crystal	system	method	total Hirshfeld charge on the first reactant's atoms [e]	net spin population on the first reactant's atoms
reactant complex of the gas-phase reaction MoCp2 + cyclo[NHSiH2NHSiH2] → MoH(cyclo[NSiH2NHSiH2])Cp2	triplet; second reactant: a molecular model of a silazane ring of two Si; surface modeled: silicon nitride	ωB97X-D3(BJ)	0.04	1.96